{"compound": "scission of a ring bond in cyclo[C(CHC)CCCHCHCH]*, yielding CCHCHCHC(C)CHC*, on Ru(10-11)", "method": "harmonic transition-state theory on RPBE//rev-vdW-DF2", "remark": "the barrier may be far too high, as the path may not begin at the reactant's lowest pose", "log10(k_1/s⁻¹), forward step, T = 200 °C": 6.2, "log10(k_1/s⁻¹), forward step, T = 300 °C": 7.5, "log10(k_1/s⁻¹), forward step, T = 400 °C": 8.5, "log10 k_r (s⁻¹) for the reverse reaction at 300 °C": 3.6}
{"compound": "loss of one H atom from adsorbed CH3CH2CH2 to the Mo(321) surface, leaving CH3CHCH2* and H*", "method": "harmonic transition-state theory on rev-vdW-DF2", "remark": "this method missed its lab check on barriers", "log10(k_1/s⁻¹), forward step, T = 200 °C": 12.3, "log10(k_1/s⁻¹), forward step, T = 300 °C": 12.4, "log10(k_1/s⁻¹), forward step, T = 400 °C": 12.6, "log10 k_b (s⁻¹ per site, unit coverages) at 300 °C": 8.0}